Computed values

formula & system & method & remark & ⁷¹Ga quadrupole coupling constant (C_Q) [MHz] \\
\hline
amorphous InGaZnO$_{4}$ & Ga atom (bonded to 4 O; 3.71 Å from the defect) at an O vacancy (charge +2; the missing O was bonded to 2 In, 1 Ga and 1 Zn; nearest metals Zn at 2.5 Å, In at 2.5 Å, Ga at 2.7 Å, In at 2.8 Å and Zn at 3.1 Å) & LAK on r²SCAN geometries & such values missed their lab check; a learned potential made the glass & 21.1 \\